Simulation summary

- (010)-oriented ZnBeTe2 surface (#33), 12.4 Å film: r2SCAN valence band maximum below the vacuum level 5.54 eV